Simulation summary

According to PBE, S substituting for O in Mn3O4 (I41/amd) (1 in 16) (remark: not the ground state) has an energy of substitution of 2.6 eV. At the PBEsol level, the point defect Cl<sub>O</sub> (next to 1 Ga) in Ga1 In1 O6 Sc2 (Cm, no. 8) (1 out of 18) (remark: doubtful: it includes the strain energy of another functional's geometry) shows an energy of substitution of 3.3 eV.